Calculated properties

Ca$_{2}$MnO$_{4}$ (Pbam), (111) face
functional: DFT (r2SCAN)
ionization energy: 3.6 eV

Ba$_{4}$CaZnSe$_{2}$O$_{12}$ (R-3m), (10-17) face
functional: DFT (r2SCAN)
ionization energy: 4.9 eV